formula & space group & case & functional & remark & result \\
\hline
CuAl7 & P4/mmm & neutral Va_Al (site 1 of 4), Al-rich limit, 32-atom supercell & r2SCAN & doubtful & ΔEf 0.83 eV \\
BaPdAgZn & R3m & (11-20) face, 9.0 Å thick film & r2SCAN & doubtful & electronic density of states near the Fermi level (within about 0.2 eV) 0.365 states/eV per atom \\